Calculated properties

Calculations on SnSiO4 [No. 22] (-1% biaxial strain in the (001) plane) with PBE yield a maximum first-shell bond length around oxygen of 1.970 angstrom and a relative change in the (001) interplanar spacing of 1.391 %. Calculations on wurtzite InN [P63mc] with HSE06 yield a calculated bandgap of 0.56 eV. Experimentally, it has a band gap of 0.7 eV (wurtzite, 298 K, approximate).